DFT results

Task: estimate the r2SCAN+U result for the (001) surface plane of tetragonal CsBa₂Cr₂F₁₁ in No. 139 (Cr-terminated, with 4 F beneath, from the bulk band edges).
Answer: electron affinity χ 2.6 eV

Task: estimate the r2SCAN+U result for the (022̄1) surface plane of rhombohedral Co₃Sb₄O₆F₆ in No. 146 (terminated by half a plane of O₂F₂, with 2 Sb beneath, from the bulk band edges).
Answer: electron affinity χ 3.4 eV

Q: What does r2SCAN+rVV10 give for the (201) surface plane of tetragonal potassium hexabromostannate in No. 128 (terminated by half a plane of Br, with half a plane of Br, half a plane of K₂Br₂, half a plane of Br, Sn, half a plane of Br and K₂Br₂ beneath, from the bulk band edges)?
A: The electron affinity χ is 5.1 eV.

Task: estimate the r2SCAN+U result for the (010) surface plane of β-NiB₄O₇ (O-terminated, with 2 B (out of B₂O₄), Ni, 4 O (out of B₂O₄) and 2 O beneath, from the bulk band edges).
Answer: electron affinity χ 3.1 eV

Task: estimate the r2SCAN+rVV10 result for the (010) surface of C8H7CoN3O2S2 in P-1 (ending in H (out of HN) over H, S, half a plane of C, H (out of CH2), CHO (out of C3HO), 2 C (out of C3HO), N, CH (out of CH2), half a plane of C, H, N (out of HN) and CS, from the bulk band edges).
Answer: electron affinity χ 4.2 eV

Q: What does HSE06 give for the (101̄1) surface plane of rhombohedral CsNdTe₂ in No. 166 (terminated by half a plane of Cs, with Te beneath, from the bulk band edges) (remark: 4f levels left out)?
A: The electron affinity χ is 2.5 eV.

Task: estimate the HSE06 result for the (101̄1) surface plane of rhombohedral Ba₄TiRu₃O₁₂ in No. 166 (Ba-terminated, with O beneath, from the bulk band edges).
Answer: electron affinity χ 2.5 eV

Task: estimate the r2SCAN result for the (100) surface plane of natisite-type Na₂TiGeO₅ (terminated by half a plane of Na, with O beneath, from the bulk band edges).
Answer: electron affinity χ 2.2 eV

Task: estimate the r2SCAN result for the (100) surface plane of monoclinic BaZrGeO₅ in No. 15 (O-terminated, with O and BaZrGeO beneath, from the bulk band edges).
Answer: electron affinity χ 2.2 eV

Task: estimate the r2SCAN+rVV10 result for the (10-10) surface of Cs3Nb2Cl9 in P63/mmc (ending in half a plane of CsCl over 2 Cl, CsNb, Cl, 2 Cl, Cl, CsNb, 2 Cl and CsCl, from the bulk band edges).
Answer: electron affinity χ 3.4 eV

Task: estimate the HSE06 result for the (101) surface plane of monoclinic Mg₂Cd₂TeSe₃ in No. 5 (Mg-terminated, with Cd₂TeSe₃ beneath, from the bulk band edges).
Answer: electron affinity χ 4.0 eV

Task: estimate the r2SCAN result for the (011) surface plane of orthorhombic Ba₆Mg₇F₂₆ in No. 71 (BaF₂-terminated, with F, BaF₂ and Mg beneath, from the bulk band edges).
Answer: electron affinity χ -0.6 eV

Q: What does r2SCAN give for the (201̄) surface plane of monoclinic Ba₂Ta₆O₁₅(TeO₃)₂ in No. 12 (terminated by half a plane of O, with 3 O beneath, from the bulk band edges)?
A: The electron affinity χ is 3.6 eV.

Task: estimate the r2SCAN result for the (111) surface of zinc-blende GeSi in F-43m (ending in Ge over Si, from the bulk band edges).
Answer: electron affinity χ 4.2 eV

Task: estimate the HSE06 result for the (100) surface plane of monoclinic manganese(III) fluoride in No. 15 (terminated by half a plane of F, with F and Mn beneath, from the bulk band edges).
Answer: electron affinity χ 6.7 eV

Q: What does r2SCAN give for the (100) surface plane of orthorhombic potassium chlorate in No. 62 (O-terminated, with Cl beneath, from the bulk band edges)?
A: The electron affinity χ is 0.7 eV.

Q: What does r2SCAN give for the (100) surface of CaAsO3 in P-1 (ending in 2 O over O, from the bulk band edges)?
A: The electron affinity χ is 2.0 eV.

Task: estimate the HSE06 result for the (001) surface of KYW2O8 in C2/c (ending in O over O and O, from the bulk band edges).
Answer: electron affinity χ 3.4 eV

Task: estimate the HSE06 result for the (110) surface plane of monoclinic K₃Ta₂AsS₁₁ in No. 9 (terminated by 2 S, with K beneath, from the bulk band edges).
Answer: electron affinity χ 3.5 eV

Task: estimate the HSE06 result for the (010) surface plane of orthorhombic lanthanum dicyanamide in No. 63 (N-terminated, with 2 C beneath, from the bulk band edges).
Answer: electron affinity χ 2.7 eV

Q: What does HSE06 give for the (010) surface plane of triclinic BaCr₂(P₂O₇)₂ in No. 2 (terminated by half a plane of Ba, with O beneath, from the bulk band edges)?
A: The electron affinity χ is 2.2 eV.

Task: estimate the r2SCAN+rVV10 result for the (001) surface plane of orthorhombic mercury(II) iodide nitrate in No. 62 (I-terminated, with 2 O beneath, from the bulk band edges).
Answer: electron affinity χ 4.1 eV

Q: What does HSE06 give for the (101̄) surface plane of beta-dicalcium silicate in No. 14 (terminated by 2 O, with O beneath, from the bulk band edges)?
A: The electron affinity χ is 0.3 eV.

Q: What does HSE06 give for the (010) surface plane of triclinic Sr(AsF₆)F in No. 2 (F-terminated, with F beneath, from the bulk band edges)?
A: The electron affinity χ is 3.7 eV.